According to DFT (r2SCAN), Be1 N4 Si2 Zn1 (I-4, No. 82) has a particle elongation (Gibbs–Wulff construction) of 1.03, an equilibrium morphology flatness of 1, an area fraction of the dominant facet family in the Wulff shape of 62 %, a weighted surface energy of the Wulff shape of 2.50 J/m², a formation energy of a 5 nm nanoparticle of -0.942 eV/atom and an ECS sphericity of 0.913.
According to DFT (r2SCAN), Y2Ti3O9 (Pnma) has a particle elongation (Gibbs–Wulff construction) of 1.014, an equilibrium morphology flatness of 1.14, an area fraction of the dominant facet family in the Wulff shape of 45 %, a weighted surface energy of the Wulff shape of 1.22 J/m², a formation energy of a 5 nm nanoparticle of -3.419 eV/atom and an ECS sphericity of 0.94.
At the DFT (r2SCAN) level, C4 Hf5 Ta1 (C2/m, No. 12) shows a particle elongation (Gibbs–Wulff construction) of 1.07, an equilibrium morphology flatness of 1.08, an area fraction of the dominant facet family in the Wulff shape of 55 %, a weighted surface energy of the Wulff shape of 1.851 J/m², a formation energy of a 5 nm nanoparticle of -0.577 eV/atom and an ECS sphericity of 0.84.
According to r2SCAN+rVV10, Bi2 Co1 Dy5 (Pnma, No. 62) has a particle elongation (Gibbs–Wulff construction) of 1.04, an equilibrium morphology flatness of 1.121, an area fraction of the dominant facet family in the Wulff shape of 17 %, a weighted surface energy of the Wulff shape of 1.09 J/m² and an ECS sphericity of 0.95.
According to DFT (r2SCAN), ThRuAsN (P4/nmm) has a particle elongation (Gibbs–Wulff construction) of 1, an equilibrium morphology flatness of 1.45, an area fraction of the dominant facet family in the Wulff shape of 31 %, a weighted surface energy of the Wulff shape of 1.44 J/m², a formation energy of a 5 nm nanoparticle of -1.135 eV/atom and an ECS sphericity of 0.93.
At the r2SCAN+rVV10 level, Cd2 Hg5 (C2/m, No. 12) shows a particle elongation (Gibbs–Wulff construction) of 1.18, an equilibrium morphology flatness of 1.002, an area fraction of the dominant facet family in the Wulff shape of 28 %, a weighted surface energy of the Wulff shape of 0.55 J/m², a formation energy of a 5 nm nanoparticle of 0.103 eV/atom and an ECS sphericity of 0.94.
According to DFT (r2SCAN), Hf2 Se1 (P63/mmc, No. 194) has a particle elongation (Gibbs–Wulff construction) of 1, an equilibrium morphology flatness of 1.17, an area fraction of the dominant facet family in the Wulff shape of 30 %, a weighted surface energy of the Wulff shape of 1.548 J/m², a formation energy of a 5 nm nanoparticle of -0.675 eV/atom and an ECS sphericity of 0.94.
According to DFT (r2SCAN), Cr1 P1 Ru1 (Pnma, No. 62) has a particle elongation (Gibbs–Wulff construction) of 1.09, an equilibrium morphology flatness of 1.01, an area fraction of the dominant facet family in the Wulff shape of 39 %, a weighted surface energy of the Wulff shape of 1.966 J/m², a formation energy of a 5 nm nanoparticle of -0.420 eV/atom and an ECS sphericity of 0.95.
At the r2SCAN+rVV10 level, Y3GaO6 (R-3) shows a particle elongation (Gibbs–Wulff construction) of 1, an equilibrium morphology flatness of 1.02, an area fraction of the dominant facet family in the Wulff shape of 33 %, a weighted surface energy of the Wulff shape of 1.50 J/m², a formation energy of a 5 nm nanoparticle of -3.301 eV/atom and an ECS sphericity of 0.945.
At the r2SCAN+rVV10 level, Cu1 Ge3 Pr2 (Fmmm, No. 69) shows a particle elongation (Gibbs–Wulff construction) of 1.04, an equilibrium morphology flatness of 1.022, a weighted surface energy of the Wulff shape of 1.17 J/m², a formation energy of a 5 nm nanoparticle of -0.616 eV/atom and an ECS sphericity of 0.93.
According to r2SCAN+rVV10, C3 Hf4 N1 (R-3m, No. 166) has a particle elongation (Gibbs–Wulff construction) of 1, an equilibrium morphology flatness of 1.01, an area fraction of the dominant facet family in the Wulff shape of 97 %, a weighted surface energy of the Wulff shape of 2.11 J/m², a formation energy of a 5 nm nanoparticle of -1.152 eV/atom and an ECS sphericity of 0.81.
According to DFT (r2SCAN), Ba8Ca3Nb5O24 (I4/mmm) has a particle elongation (Gibbs–Wulff construction) of 1.1, an equilibrium morphology flatness of 1, an area fraction of the dominant facet family in the Wulff shape of 40 %, a weighted surface energy of the Wulff shape of 0.98 J/m², a formation energy of a 5 nm nanoparticle of -3.052 eV/atom and an ECS sphericity of 0.96.
According to DFT (r2SCAN), CsO2 (C2/m) has a particle elongation (Gibbs–Wulff construction) of 1.1, an equilibrium morphology flatness of 1.01, an area fraction of the dominant facet family in the Wulff shape of 66 %, a weighted surface energy of the Wulff shape of 0.12 J/m², a formation energy of a 5 nm nanoparticle of -0.929 eV/atom and an ECS sphericity of 0.80.
At the DFT (r2SCAN) level, S4 Ta3 (P63/m, No. 176) shows a particle elongation (Gibbs–Wulff construction) of 1.23, an equilibrium morphology flatness of 1, an area fraction of the dominant facet family in the Wulff shape of 46 %, a weighted surface energy of the Wulff shape of 0.88 J/m², a formation energy of a 5 nm nanoparticle of -1.011 eV/atom and an ECS sphericity of 0.94.
According to DFT (r2SCAN), C5 Ti4 W1 (R-3m, No. 166) has a particle elongation (Gibbs–Wulff construction) of 1.01, an equilibrium morphology flatness of 1, an area fraction of the dominant facet family in the Wulff shape of 100 %, a weighted surface energy of the Wulff shape of 1.621 J/m², a formation energy of a 5 nm nanoparticle of -0.644 eV/atom and an ECS sphericity of 0.81.
At the DFT (r2SCAN) level, Mo1 N3 Y1 (C2/c, No. 15) shows a particle elongation (Gibbs–Wulff construction) of 1.2, an equilibrium morphology flatness of 1.256, an area fraction of the dominant facet family in the Wulff shape of 38 %, a weighted surface energy of the Wulff shape of 1.32 J/m², a formation energy of a 5 nm nanoparticle of -0.953 eV/atom and an ECS sphericity of 0.90.
According to DFT (r2SCAN), Fe1 Ga1 Mn4 (C2/m, No. 12) has a particle elongation (Gibbs–Wulff construction) of 1.06, an equilibrium morphology flatness of 1, an area fraction of the dominant facet family in the Wulff shape of 28 %, a weighted surface energy of the Wulff shape of 1.78 J/m², a formation energy of a 5 nm nanoparticle of 0.078 eV/atom and an ECS sphericity of 0.94.
At the DFT (r2SCAN) level, Cu1 Mn1 Zn6 (P4/mmm, No. 123) shows a particle elongation (Gibbs–Wulff construction) of 1, an equilibrium morphology flatness of 1.08, a weighted surface energy of the Wulff shape of 0.98 J/m², a formation energy of a 5 nm nanoparticle of 0.044 eV/atom, an ECS sphericity of 0.89 and an area fraction of {001} facets in the Wulff shape of 0.1 %.
According to DFT (r2SCAN), BiGaO2 (P63/mmc) has a particle elongation (Gibbs–Wulff construction) of 1.42, an equilibrium morphology flatness of 1, an area fraction of the dominant facet family in the Wulff shape of 53 %, a weighted surface energy of the Wulff shape of 0.35 J/m², a formation energy of a 5 nm nanoparticle of -1.333 eV/atom and an ECS sphericity of 0.93.
At the r2SCAN+rVV10 level, Cu1 Ga1 Hg2 Te4 (I-42m, No. 121) shows a particle elongation (Gibbs–Wulff construction) of 1, an equilibrium morphology flatness of 1.12, an area fraction of the dominant facet family in the Wulff shape of 36.7 %, a weighted surface energy of the Wulff shape of 0.36 J/m², a formation energy of a 5 nm nanoparticle of -0.140 eV/atom and an ECS sphericity of 0.93.
According to r2SCAN+U, TiNb3O6 (R-3) has a particle elongation (Gibbs–Wulff construction) of 1.48, an equilibrium morphology flatness of 1, an area fraction of the dominant facet family in the Wulff shape of 99 %, a weighted surface energy of the Wulff shape of 0.93 J/m² and a formation energy of a 5 nm nanoparticle of -2.721 eV/atom.
At the DFT (r2SCAN) level, Ca2 La1 Si4 (Immm, No. 71) shows a particle elongation (Gibbs–Wulff construction) of 1.22, an equilibrium morphology flatness of 1.14, an area fraction of the dominant facet family in the Wulff shape of 58 %, a weighted surface energy of the Wulff shape of 0.699 J/m², a formation energy of a 5 nm nanoparticle of -0.512 eV/atom and an ECS sphericity of 0.88.
According to DFT (r2SCAN), Ca1 F5 V1 (C2/c, No. 15) has a particle elongation (Gibbs–Wulff construction) of 1.02, an equilibrium morphology flatness of 1.25, an area fraction of the dominant facet family in the Wulff shape of 47 %, a weighted surface energy of the Wulff shape of 0.599 J/m², a formation energy of a 5 nm nanoparticle of -3.622 eV/atom and an ECS sphericity of 0.89.
According to r2SCAN+D4, C (R-3m) has a particle elongation (Gibbs–Wulff construction) of 1, an equilibrium morphology flatness of 28.00, an area fraction of the dominant facet family in the Wulff shape of 94 %, a weighted surface energy of the Wulff shape of 0.41 J/m² and an ECS sphericity of 0.24. In the lab, C (graphite, P63/mmc) shows a mean surface energy of 0.11 J/m² (powder).
At the DFT (r2SCAN) level, Cu1 Ge1 Ti1 (Pnma, No. 62) shows a particle elongation (Gibbs–Wulff construction) of 1.06, an equilibrium morphology flatness of 1.05, an area fraction of the dominant facet family in the Wulff shape of 34.8 %, a weighted surface energy of the Wulff shape of 1.64 J/m², a formation energy of a 5 nm nanoparticle of -0.273 eV/atom and an ECS sphericity of 0.94.
At the DFT (r2SCAN) level, N5 Th1 Y4 (I4/m, No. 87) shows a particle elongation (Gibbs–Wulff construction) of 1, an equilibrium morphology flatness of 1, a weighted surface energy of the Wulff shape of 1.128 J/m², a formation energy of a 5 nm nanoparticle of -1.758 eV/atom and an ECS sphericity of 0.81.
At the DFT (r2SCAN) level, Al3 Ni1 Ti2 (P63/mmc, No. 194) shows a particle elongation (Gibbs–Wulff construction) of 1.17, an equilibrium morphology flatness of 1, an area fraction of the dominant facet family in the Wulff shape of 29 %, a weighted surface energy of the Wulff shape of 1.938 J/m², a formation energy of a 5 nm nanoparticle of -0.323 eV/atom and an ECS sphericity of 0.97.
According to r2SCAN+rVV10, Al2 Ca3 O6 (I4/mmm, No. 139) has a particle elongation (Gibbs–Wulff construction) of 1, an equilibrium morphology flatness of 1.01, an area fraction of the dominant facet family in the Wulff shape of 47 %, a weighted surface energy of the Wulff shape of 1.27 J/m², a formation energy of a 5 nm nanoparticle of -3.190 eV/atom and an ECS sphericity of 0.906.
At the DFT (r2SCAN) level, Li1 O15 Ta6 (Pmc21, No. 26) (remark: with most of the surface rearranged) shows a particle elongation (Gibbs–Wulff construction) of 1.43, an equilibrium morphology flatness of 1.115, an area fraction of the dominant facet family in the Wulff shape of 47 %, a weighted surface energy of the Wulff shape of 0.96 J/m² and a formation energy of a 5 nm nanoparticle of -2.836 eV/atom.
At the DFT (r2SCAN) level, N4 Sc3 Ti1 (Cmmm, No. 65) shows a particle elongation (Gibbs–Wulff construction) of 1.04, an equilibrium morphology flatness of 1.003, a weighted surface energy of the Wulff shape of 1.37 J/m², a formation energy of a 5 nm nanoparticle of -1.984 eV/atom and an ECS sphericity of 0.81.
According to r2SCAN+rVV10, Au1 Sn1 Y1 (P63mc, No. 186) has a particle elongation (Gibbs–Wulff construction) of 1, an equilibrium morphology flatness of 1.18, a weighted surface energy of the Wulff shape of 1.37 J/m², a formation energy of a 5 nm nanoparticle of -0.679 eV/atom and an ECS sphericity of 0.96.
According to r2SCAN+rVV10, Al2 O6 Sr3 (I4/mmm, No. 139) has a particle elongation (Gibbs–Wulff construction) of 1, an equilibrium morphology flatness of 1.239, an area fraction of the dominant facet family in the Wulff shape of 37 %, a weighted surface energy of the Wulff shape of 1.10 J/m², a formation energy of a 5 nm nanoparticle of -3.118 eV/atom and an ECS sphericity of 0.89.